DFT results

In3GaAl2P6 [Pm], neutral missing phosphorus atom (site 2 of 6), 24-atom supercell, referenced to the pure elements by LAK (remark: doubtful: it includes the strain energy of another functional's geometry) → E_f 3.2 eV
Y5Ni2Te [Fmmm], neutral interstitial tellurium, 32-atom supercell, referenced to the pure elements by DFT (r2SCAN) → E_f -0.8 eV
Ti3IrCo2 [P4/mmm], neutral C interstitial, 24-atom cell, from the pure elements by DFT-PBEsol → E_f -0.6 eV
CaY2Cu6 [P6/mmm], neutral missing copper atom, 27-atom supercell, referenced to the pure elements by DFT-PBEsol → E_f 0.8 eV
AuCu6Ga [P-6m2], neutral missing copper atom (site 1 of 2), 24-atom supercell, referenced to the pure elements by DFT (LDA) (remark: doubtful: it includes the strain energy of another functional's geometry) → E_f 1.3 eV
SnSSe [R3m], neutral interstitial selenium, 24-atom supercell, referenced to the pure elements by r²SCAN+D3(BJ)-ATM (remark: doubtful: it includes the strain energy of another functional's geometry) → E_f 1.7 eV
NaSc2BiO6 [R3], neutral Bi vacancy, 40-atom cell, from the pure elements by hybrid DFT (HSE06) (remark: doubtful: it includes the strain energy of another functional's geometry) → E_f 9.7 eV
NaFeAlH6 [P312], neutral missing sodium atom, 72-atom supercell, referenced to the pure elements by r²SCAN+rVV10 (remark: doubtful: it includes the strain energy of another functional's geometry) → E_f 2.5 eV
TaNb7AsP7 [P2], neutral Nb vacancy (site 3 of 5), 32-atom cell, from the pure elements by PET-OMAD-S (machine-learned potential) → E_f 3.6 eV
MoPd12 [Im-3], neutral missing palladium atom, in the palladium-rich limit, using a cell of 26 atoms by BEEF-vdW (remark: doubtful: it includes the strain energy of another functional's geometry) → E_f 1.0 eV
La2Pd3Ga4Sn [P-4m2], neutral hydrogen interstitial defect, 30-atom supercell, referenced to the pure elements by r²SCAN+D3(BJ)-ATM+SOC (remark: doubtful: it includes the strain energy of another functional's geometry) → E_f -0.1 eV
K2SrCr2O8 [R-3m], neutral missing oxygen atom (2-fold site), 52-atom supercell, referenced to the pure elements by DFT-PBEsol (remark: doubtful: the cell's symmetry or starting geometry may have kept it from a lower structure) → E_f 4.1 eV
YZrAs [I4/mmm], neutral interstitial yttrium, 30-atom supercell, referenced to the pure elements by PET-MAD-S 1.6 (machine-learned potential) → E_f 4.9 eV
PbCdSTe [Pmm2], neutral missing sulfur atom (next to 2 Cd and 4 Pb), 32-atom supercell, referenced to the pure elements by DFT (LDA) (remark: doubtful: it includes the strain energy of another functional's geometry) → E_f 1.7 eV
AgIn3As2Se2 [P-4m2], neutral As vacancy, 32-atom cell, from the pure elements by DFT (LDA) → E_f 2.4 eV
Hf4GaAsN2 [P-6m2], neutral Ga-on-Hf antisite (site 2 of 2), 32-atom cell, from the pure elements by hybrid DFT (HSE06) (remark: doubtful: it includes the strain energy of another functional's geometry) → E_f 3.3 eV
La2CuGa4Al3 [P-4m2], neutral missing aluminum atom (5-fold site), 30-atom supercell, referenced to the pure elements by DFT (LDA) (remark: doubtful: it includes the strain energy of another functional's geometry) → E_f 0.5 eV
La8P3Se5 [R-3m], neutral Se vacancy (site 1 of 3), 32-atom cell, from the pure elements by hybrid DFT (HSE06) (remark: doubtful: it includes the strain energy of another functional's geometry) → E_f 4.9 eV
Ca2TiPt3Si4 [P-4m2], neutral Si interstitial, 30-atom cell, from the pure elements by hybrid DFT (HSE06) (remark: doubtful: it includes the strain energy of another functional's geometry) → E_f 1.7 eV
SrAu3Ge [C2/m], neutral missing strontium atom, 30-atom supercell, referenced to the pure elements by SevenNet-0 (machine-learned potential) → E_f 2.8 eV
SrLa3Ti4O12 [Pmm2], neutral La vacancy (site 1 of 3), 40-atom cell, from the pure elements by DFT-PBEsol → E_f 2.5 eV
Ta2NbRu [Fm-3m], neutral Nb vacancy, 32-atom cell, from the pure elements by rev-vdW-DF2 (remark: doubtful: it includes the strain energy of another functional's geometry) → E_f 2.0 eV
Nb2WAlC2 [P63mc], neutral tungsten-on-aluminum antisite defect, 48-atom supercell, referenced to the pure elements by PET-OMat-S (machine-learned potential) → E_f 1.7 eV
potassium niobate (KNbO3) [Amm2], neutral fluorine interstitial defect, 30-atom supercell, referenced to the pure elements by r²SCAN+D3(BJ) → E_f 0.5 eV